compound	symmetry	method	result
PtCdSn	Pnma, orthorhombic	r²SCAN	width of the photon-energy interval showing hyperbolic behaviour 0.00 eV; C* 1; lightness index L* 83; color coordinate a* -1; colour coordinate b* 1; smallest principal plasma frequency ħω_p 4.38 eV
BaPtSn3	Pm-3m, cubic	r²SCAN	width of the photon-energy interval showing hyperbolic behaviour 0.00 eV; smallest principal plasma frequency ħω_p 4.55 eV; polarised reflectance contrast ΔR at 532 nm 0 points
tetragonal Mo5Si3	I4/mcm	r²SCAN	width of the photon-energy interval showing hyperbolic behaviour 0.00 eV; C* 4; lightness index L* 78; color coordinate a* 2; colour coordinate b* -3; smallest principal plasma frequency ħω_p 3.29 eV
MgZnGe	P4/nmm, tetragonal	r²SCAN	width of the photon-energy interval showing hyperbolic behaviour 0.00 eV; C* 11; lightness index L* 79; color coordinate a* -1; colour coordinate b* -11; smallest principal plasma frequency ħω_p 3.24 eV
Hf3ZrSn2C2	P3m1	r²SCAN	width of the photon-energy interval showing hyperbolic behaviour 0.00 eV; C* 2; lightness index L* 74; color coordinate a* 1; colour coordinate b* -2; smallest principal plasma frequency ħω_p 3.38 eV
BaZn2	P6/mmm	r²SCAN	width of the photon-energy interval showing hyperbolic behaviour 0.00 eV; C* 27; lightness index L* 85; color coordinate a* -8; colour coordinate b* 25; smallest principal plasma frequency ħω_p 4.50 eV
CaPd	Cmcm	r²SCAN	width of the photon-energy interval showing hyperbolic behaviour 0.00 eV; C* 8; lightness index L* 77; color coordinate a* 4; colour coordinate b* 6; smallest principal plasma frequency ħω_p 2.60 eV
Tl3Ag2Te6	I4/mmm, tetragonal	r2SCAN+rVV10	width of the photon-energy interval showing hyperbolic behaviour 1.09 eV; C* 17; lightness index L* 68; color coordinate a* 13; colour coordinate b* 10; smallest principal plasma frequency ħω_p 0.46 eV
CaBiI	I4/mmm, tetragonal	r²SCAN	width of the photon-energy interval showing hyperbolic behaviour 1.96 eV; C* 36; lightness index L* 73; color coordinate a* 22; colour coordinate b* 28; smallest principal plasma frequency ħω_p 0.39 eV
Nb2CS2	R-3m	r2SCAN+rVV10	width of the photon-energy interval showing hyperbolic behaviour 0.83 eV; C* 6; lightness index L* 65; color coordinate a* -3; colour coordinate b* -6; smallest principal plasma frequency ħω_p 1.82 eV
CuGaAl	P4/nmm	r²SCAN	width of the photon-energy interval showing hyperbolic behaviour 0.00 eV; C* 5; lightness index L* 83; color coordinate a* -1; colour coordinate b* -5; smallest principal plasma frequency ħω_p 5.25 eV
CaPtSi	P2_13, cubic	r²SCAN	width of the photon-energy interval showing hyperbolic behaviour 0.00 eV; C* 4; lightness index L* 78; color coordinate a* 3; colour coordinate b* 2; smallest principal plasma frequency ħω_p 2.87 eV
Au2InGa2	P6_3/mmc, hexagonal	r²SCAN	width of the photon-energy interval showing hyperbolic behaviour 0.00 eV; C* 3; lightness index L* 88; color coordinate a* -2; colour coordinate b* -3; smallest principal plasma frequency ħω_p 5.07 eV
LiLaSn2	Cmcm, orthorhombic	r²SCAN	width of the photon-energy interval showing hyperbolic behaviour 0.00 eV; C* 3; lightness index L* 75; color coordinate a* 2; colour coordinate b* -2; smallest principal plasma frequency ħω_p 1.70 eV
Ti6Cu8Be15	Fm-3m	r²SCAN	width of the photon-energy interval showing hyperbolic behaviour 0.00 eV; C* 3; lightness index L* 80; color coordinate a* 2; colour coordinate b* 2; smallest principal plasma frequency ħω_p 3.09 eV
Li12CaHg	Fm-3c, cubic	r²SCAN	width of the photon-energy interval showing hyperbolic behaviour 0.00 eV; C* 2; lightness index L* 97; color coordinate a* -1; colour coordinate b* 2; smallest principal plasma frequency ħω_p 4.45 eV
RbAu5	P6/mmm, hexagonal	r²SCAN	width of the photon-energy interval showing hyperbolic behaviour 0.31 eV; C* 7; lightness index L* 78; color coordinate a* -5; colour coordinate b* 5; smallest principal plasma frequency ħω_p 4.60 eV
Sr3Pd2	P4/mbm	r²SCAN	width of the photon-energy interval showing hyperbolic behaviour 0.00 eV; C* 5; lightness index L* 76; color coordinate a* -2; colour coordinate b* 4; smallest principal plasma frequency ħω_p 1.64 eV
Pd5CdAs	P4/mmm, tetragonal	r2SCAN+rVV10	width of the photon-energy interval showing hyperbolic behaviour 0.00 eV; C* 3; lightness index L* 82; color coordinate a* -1; colour coordinate b* 2; smallest principal plasma frequency ħω_p 4.72 eV
ordered LiMgHg0.5Cd2.5	R-3m, rhombohedral	r²SCAN	width of the photon-energy interval showing hyperbolic behaviour 0.00 eV; C* 3; lightness index L* 91; color coordinate a* -1; colour coordinate b* -2; smallest principal plasma frequency ħω_p 6.55 eV
LuGe2	Cmcm	r2SCAN+rVV10	width of the photon-energy interval showing hyperbolic behaviour 0.00 eV; C* 6; lightness index L* 78; color coordinate a* 4; colour coordinate b* 5; smallest principal plasma frequency ħω_p 4.15 eV
CaMgCd	Pnma, orthorhombic	r²SCAN	width of the photon-energy interval showing hyperbolic behaviour 0.00 eV; C* 6; lightness index L* 91; color coordinate a* -1; colour coordinate b* 6; smallest principal plasma frequency ħω_p 3.93 eV
Pt8Si	Cmmm, orthorhombic	r²SCAN	width of the photon-energy interval showing hyperbolic behaviour 0.00 eV; C* 6; lightness index L* 86; color coordinate a* 1; colour coordinate b* 6; smallest principal plasma frequency ħω_p 4.32 eV
YRh3C	Pm-3m, cubic	r²SCAN	width of the photon-energy interval showing hyperbolic behaviour 0.00 eV; C* 6; lightness index L* 80; color coordinate a* -6; colour coordinate b* 2; smallest principal plasma frequency ħω_p 1.97 eV
NbCoB	Pnma, orthorhombic	r²SCAN	width of the photon-energy interval showing hyperbolic behaviour 0.00 eV; C* 5; lightness index L* 79; color coordinate a* 1; colour coordinate b* 4; smallest principal plasma frequency ħω_p 3.13 eV
Y2Cu2Cd	P4/mbm, tetragonal	r²SCAN	width of the photon-energy interval showing hyperbolic behaviour 0.00 eV; C* 10; lightness index L* 75; color coordinate a* 8; colour coordinate b* 7; smallest principal plasma frequency ħω_p 4.01 eV
CaScNi2As2	P6_3/mmc, hexagonal	r²SCAN	width of the photon-energy interval showing hyperbolic behaviour 0.00 eV; C* 3; lightness index L* 70; color coordinate a* 1; colour coordinate b* -3; smallest principal plasma frequency ħω_p 3.20 eV
Zr2AsTe2	R-3m, rhombohedral	r²SCAN	width of the photon-energy interval showing hyperbolic behaviour 0.09 eV; C* 4; lightness index L* 68; color coordinate a* 3; colour coordinate b* -2; smallest principal plasma frequency ħω_p 2.04 eV
HfPtGe	Pnma	r²SCAN	width of the photon-energy interval showing hyperbolic behaviour 0.00 eV; C* 4; lightness index L* 77; color coordinate a* 1; colour coordinate b* 4; solar absorption efficiency of a flat surface 48 %
Li9Hg	R-3m, rhombohedral	r²SCAN	width of the photon-energy interval showing hyperbolic behaviour 0.00 eV; C* 2; lightness index L* 97; color coordinate a* -1; colour coordinate b* 2; smallest principal plasma frequency ħω_p 4.87 eV
ordered Na1.5Li0.5F	R-3m, rhombohedral	r2SCAN+rVV10	width of the photon-energy interval showing hyperbolic behaviour 2.54 eV; C* 3; lightness index L* 86; color coordinate a* 1; colour coordinate b* -2; smallest principal plasma frequency ħω_p 0.69 eV
Ti2NbSb	P42/mmc	r²SCAN	width of the photon-energy interval showing hyperbolic behaviour 0.00 eV; C* 5; lightness index L* 80; color coordinate a* 0.00; colour coordinate b* 5; smallest principal plasma frequency ħω_p 3.21 eV